The reaction Ru(tmm)(CO)3 → Ru(tmm)(CO)2* + CO* (Ru(tmm)(CO)3 = tricarbonyl(trimethylenemethane)ruthenium) at a full inhibitor layer of butyltrihydroxysilane (bound by Si(nBu)(OH)3 → SiC4H11O3* + ½ H2; 5.1 per nm²), less one molecule per cell, on bare Ru(0001) (1.57 nm² cell) was studied in optB88-vdW//r2SCAN+rVV10 (remark: not checked against measurements; the reference layer relaxed to a lower form; the top may be a constrained point on the way into the layer), where its transition-state level, with the zero of energy at the separated reactants equals 0.12 eV and its shift of the transition-state energy by the inhibitor, inhibited less uninhibited surface, each at its best site equals 3.27 eV.

Within transition-state theory on rev-vdW-DF2//r2SCAN+rVV10, the reaction F* + Hf(NMe2)4 → NMe2* + HfF(NMe2)3 (Hf(NMe2)4 = tetrakis(dimethylamido)hafnium) on TiN(111) surface with 1 ML of F at the lattice positions of the next N layer (0.93 nm² supercell, gas pressure 10 Pa) (remark: this method missed its lab check on sticking probabilities; crowded by its periodic images; the product isn't quite the equation's; the saddle may be that of another motion) is found to have a log10 k_r (reverse reaction, k_r in s⁻¹) at 250 °C of 10.5.

Within optB88-vdW//r2SCAN+rVV10, MoO2Cl2 adsorbed on a full inhibitor layer of butanethiol (bound by BuSH + OH* → C4H9S* + H2O; 3.8 per nm²) on m-HfO2(-111) with surface hydroxyls present as bridging OH (2.3 nm⁻²) and terminal OH (2.3 nm⁻²) (1.31 nm² of surface per supercell) (remark: not checked against measurements) is found to have a molecular E_ads, negative for exothermic adsorption of -1.13 eV.

Within transition-state theory on r2SCAN+rVV10, bis(N,N'-diisopropylacetamidinato)manganese adsorbed on SiOCH, modeled as methylated amorphous SiO2 with 2.8 Si-CH3 and 1.4 OH per nm² (1.45 nm² of surface per supercell) (remark: not checked against measurements; one patch of a glass that a learned potential made; the slab may have a lower form) is found to have an Arrhenius activation energy for molecular desorption (250 °C) of 1.01 eV, a log10(ν_des / s⁻¹) for desorption of the intact molecule at 250 °C of 20.1, a log10 of the first-order rate constant for molecular desorption in s⁻¹ at 150 °C of 8.1, a log10 of the first-order rate constant for molecular desorption in s⁻¹ at 250 °C of 10.4, a log10 of the first-order rate constant for molecular desorption in s⁻¹ at 350 °C of 11.9 and a log10 of the first-order rate constant for molecular desorption in s⁻¹ at 450 °C of 13.0.

The reaction Co(C5H5)(CO)* + H2 → CoH(CO)* + CpH on amorphous Si3N4 with 4.3 NH2 and 4.3 NH per nm², carrying the product of CoCp(CO)2 → Co(C5H5)(CO)* + CO (1.16 nm² of surface per supercell) was studied in HSE06-D3(BJ)//r2SCAN+rVV10 (remark: not checked against measurements; a spin crossing wasn't calculated; its edge-sharing tetrahedra may be unusually reactive; one patch of a glass that a learned potential made; the precursor's own reaction is doubtful; the reference surface relaxed to a lower form; the slab has a lower form), where its transition-state level, with the zero of energy at the separated reactants equals 0.99 eV.

Within optB88-vdW//r2SCAN+rVV10, the reaction AlMe2(OiPr) → AlMe(OiPr)* + Me* (AlMe2(OiPr) = isopropoxodimethylaluminium) at a full inhibitor layer of butanethiol (bound by BuSH → C4H9S* + ½ H2; 6.1 per nm²) on clean (110) surface of tungsten (1.48 nm² of surface per supercell) (remark: not checked against measurements; a higher saddle may lie on the way; from a constrained structure, not a true saddle; the inhibitors move aside, over an unknown barrier) is found to have a transition-state level, with the zero of energy at the separated reactants of 3.23 eV, an energy barrier with respect to the adsorbed state of 3.74 eV and a shift of the transition-state energy by the inhibitor, inhibited less uninhibited surface, each at its best site of 5.76 eV.

Within transition-state theory on rev-vdW-DF2//r2SCAN+rVV10, the reaction MoF6 → MoF5* + F* at a full inhibitor layer of butanal (bound by butanal → C4H7O* + ½ H2; 5.9 per nm²), less one molecule per cell, on clean (110) surface of molybdenum (1.54 nm² supercell, gas pressure 10 Pa) (remark: not checked against measurements; from a constrained structure, not a true saddle; other bonds change too; the adsorbed precursor is ionized, so this holds only at about one per cell; the inhibitors move aside, over an unknown barrier; the top may be a constrained point on the way into the layer; with estimated vibrations) is found to have a log10 of the rate constant from the adsorbed state in s⁻¹ at 400 °C of 7.0.

Within transition-state theory on rev-vdW-DF2//r2SCAN+rVV10, the reaction O-[C4H12NSi]* + MoO2Cl2 → O-MoO2Cl* + [C4H12NSi]Cl at a full inhibitor layer of bis(dimethylamino)dimethylsilane (bound by SiMe2(NMe2)2 + H* → SiC4H12N* + C2H7N; 2.0 per nm²), less one molecule per cell, on amorphous MoO3 with 4.1 OH/nm² (model of the native oxide on Mo) (1.46 nm² supercell, gas pressure 10 Pa) (remark: not checked against measurements; one patch of a glass that a learned potential made; with estimated vibrations) is found to have a log10 of the rate constant from the adsorbed state in s⁻¹ at 400 °C of 2.0.

The reaction Ru(EtCp)(NC4H4) → Ru(EtCp)* + NC4H4* (Ru(EtCp)(NC4H4) = (ethylcyclopentadienyl)(pyrrolyl)ruthenium) at a full inhibitor layer of aniline (bound by aniline → C6H6N* + ½ H2; 5.4 per nm²), less one molecule per cell, on clean (111) surface of copper (1.48 nm² supercell, gas pressure 10 Pa) was studied in transition-state theory on rev-vdW-DF2//r2SCAN+rVV10 (remark: not checked against measurements; a higher saddle may lie on the way; a surface atom is drawn up, over an unknown barrier; from a constrained structure, not a true saddle; the product can fall back, so it assumes a further step that takes 1 s; with estimated vibrations), where its log10(net TOF / s⁻¹) at 150 °C, without competing reactions equals -29.9, its log10(net TOF / s⁻¹) at 250 °C, without competing reactions equals -25.6 and its log10(net TOF / s⁻¹) at 350 °C, without competing reactions equals -23.5.

H2 adsorbed on a-Ta2O5:OH (4.7 per nm²) with O-Mo(C6H6)(C6H6·H)* from the O-H* + Mo(C6H6)2 step (1.27 nm² of surface per supercell) was studied in transition-state theory on ωB97M-V//r2SCAN+rVV10 (remark: not checked against measurements; one patch of a glass that a learned potential made; the slab has a lower form), where its Arrhenius activation energy for molecular desorption (250 °C) equals 0.00 eV, its log10 of the first-order rate constant for molecular desorption in s⁻¹ at 150 °C equals 12.5, its log10 of the first-order rate constant for molecular desorption in s⁻¹ at 250 °C equals 12.5, its log10 of the first-order rate constant for molecular desorption in s⁻¹ at 350 °C equals 12.5 and its log10 of the first-order rate constant for molecular desorption in s⁻¹ at 450 °C equals 12.5.

Within transition-state theory on optB88-vdW//r2SCAN+rVV10, the reaction O-H* + MoO2Cl2 → O-MoO2Cl* + HCl at a full inhibitor layer of acetylacetone (enol) (bound by Hacac + OH* → C5H7O2* + H2O; 3.6 per nm²), less one molecule per cell, on OH-terminated amorphous Al2O3 (7.2 OH nm⁻²) (1.11 nm² supercell, gas pressure 10 Pa) (remark: not checked against measurements; from a constrained structure, not a true saddle; one patch of a glass that a learned potential made; the slab has a lower form; the top may be a constrained point on the way into the layer; with estimated vibrations) is found to have a log10(net TOF / s⁻¹) at 250 °C, without competing reactions of 0.3, a log10(net TOF / s⁻¹) at 400 °C, without competing reactions of 0.0 and a log10(net TOF / s⁻¹) at 550 °C, without competing reactions of -0.2.

Tetrakis(dimethylamido)hafnium adsorbed on a full inhibitor layer of butylphosphonic acid (bound by BuPO3H2 → PC4H10O3* + ½ H2; 5.4 per nm²) on clean (0001) surface of cobalt (1.47 nm² supercell, gas pressure 10 Pa) was studied in transition-state theory on r2SCAN+rVV10 (remark: not checked against measurements; with estimated vibrations), where its log10 θ_mol,eq (fractional, non-reactive) at 250 °C equals -10.5.